Crystal & System & Method & Remark & QTAIM charge of the attacked C center [e] & Bader charge of the double bond's other C [e] & Atoms-in-molecules (AIM) net charge of the molecule's oxygen [e] & net atomic charge of the transferred H from Bader analysis [e] \\
\hline
a-C:H with 36 at.% H (modeled as C₉₆H₅₄) & reaction C=C + H2O → C(OH)-CH of one molecule with one C=C bond, at one 1.33 Å bond picked as typical, with the attacked C bonded to 3 C, and the double bond's other C to 3 C at angles of 108° and 125° to the bond, with the molecule beside it, before it reacts & r²SCAN+rVV10 & the glass is a bond-switching model & 0.06 & -0.20 & -1.24 & 0.60 \\